Computed values

MgHgO2 (R-3m), (01-12) surface, ending in O over MgHg, from the bulk band edges; HSE06; conduction band minimum below the vacuum level 3.57 eV
Mg2Si2As3P(1 0 0) (C2), top layer a half-occupied layer of As, then MgSi, from the bulk band edges; HSE06; conduction band minimum below the vacuum level 3.99 eV
CrNbO4 (C2/m), (110) surface, ending in O over O and Cr, from the bulk band edges; r2SCAN+U; conduction band minimum below the vacuum level 3.82 eV
AgIn2AsS2(0 0 1) (I-4m2), top layer a half-occupied layer of Ag, then S, from the bulk band edges; r2SCAN+rVV10; conduction band minimum below the vacuum level 5.15 eV
SrAgSeF (P4/nmm), (102) surface, ending in AgF over Se, from the bulk band edges; r2SCAN; conduction band minimum below the vacuum level 3.02 eV
Ti3Pt4Bi2Sb2 (I-42m), (001) surface, ending in half a plane of Pt over Sb, from the bulk band edges; HSE06; conduction band minimum below the vacuum level 3.58 eV
Ca2InRhO6(0 1 0) (P2_1/c), top layer O, then O, from the bulk band edges; r2SCAN; conduction band minimum below the vacuum level 5.40 eV
Dion–Jacobson RbNdTa2O7(1 0 2) (P4/mmm), top layer a half-occupied layer of O, then O and O, from the bulk band edges; r2SCAN (remark: 4f levels left out); conduction band minimum below the vacuum level 3.87 eV
Ta2NbO7F(1 0 0) (Cmmm), top layer 2 O, then Ta2NbO3F, from the bulk band edges; r2SCAN; conduction band minimum below the vacuum level 5.32 eV
C12H12F4O8Zn(0 1 -1) (P-1), top layer a half-occupied layer of H, then H, from the bulk band edges; r2SCAN+rVV10; conduction band minimum below the vacuum level 2.61 eV
BaSrFe4O8(10-10) (P-31m), top layer BaSrO2, then Fe2O3, from the bulk band edges; HSE06; conduction band minimum below the vacuum level 0.84 eV
LiSbF6(10-14) (R-3), top layer F, then F, from the bulk band edges; r2SCAN; conduction band minimum below the vacuum level 4.95 eV
TaVO4(0 0 1) (P2_1/c), top layer 2 O, then TaV, from the bulk band edges; r2SCAN+U; conduction band minimum below the vacuum level 4.38 eV
BaO(10-10) (P6_3/mmc), top layer BaO, then BaO, from the bulk band edges; HSE06; conduction band minimum below the vacuum level 0.16 eV; vs experiment: BaO (Fm-3m): electron affinity 1 eV (single crystal, approximate value, optical)
columbite-type NiV2O6(1 1 0), top layer O, then O and NiV, from the bulk band edges; r2SCAN+U; conduction band minimum below the vacuum level 6.16 eV
CuScOSe(1 0 1) (P4/nmm), top layer Se, then CuO, from the bulk band edges; HSE06; conduction band minimum below the vacuum level 3.73 eV